Computed values

According to PBEsol on HSE06 geometries, C on O's site next to C on O's site in α-quartz SiO2 (P3221) (charge -1, spin 1/2, about C1 symmetry, nucleus: Si with 3 O at 1.63 to 1.66 Å and 1 C at 1.81 Å, 1.81 Å from the atom with the most spin) (remark: the isotropic part lacks core polarization) has a Fermi-contact hyperfine coupling a for silicon-29 of 8.52 MHz and a ²⁹Si anisotropic hyperfine parameter b (with A∥ = a + 2b) of -4.72 MHz.

According to PBEsol on HSE06 geometries, a complex of a C interstitial defect and substitutional Au in Si (charge 0, spin 3/2, about Cs symmetry, nucleus: Si with 4 Si at 2.32 to 2.36 Å, 3.39 Å from the atom with the most spin, mean of 2 alike) (remark: a state with opposed spins is lower; the ground state is unsure; not a gapped ground state in this method; the isotropic part lacks core polarization) has a Fermi-contact hyperfine coupling a for silicon-29 of -12.7 MHz and a ²⁹Si anisotropic hyperfine parameter b (with A∥ = a + 2b) of -2.81 MHz.

At the r2SCAN on HSE06 geometries level, Mg on Si's site next to a vacancy of C in 4H-SiC (P63mc) (4H polytype, charge +1, spin 1/2, on the hexagonal site of Si and the quasi-cubic site of C, about C1 symmetry, nucleus: Si with 4 C at 1.85 to 1.89 Å, 1.85 Å from the atom with the most spin, mean of 2 alike) (remark: the isotropic part lacks core polarization) shows a Fermi-contact hyperfine coupling a for silicon-29 of 24.2 MHz and a ²⁹Si anisotropic hyperfine parameter b (with A∥ = a + 2b) of -1.10 MHz.

According to r2SCAN on HSE06 geometries, a Cr dopant on a Si site in β-Si3N4 (charge -2, spin 2, about Cs symmetry, nucleus: Si with 4 N at 1.64 to 1.76 Å, 2.93 Å from the atom with the most spin, mean of 2 alike) (remark: the isotropic part lacks core polarization) has a Fermi-contact hyperfine coupling a for silicon-29 of -7.71 MHz and a ²⁹Si anisotropic hyperfine parameter b (with A∥ = a + 2b) of -0.49 MHz.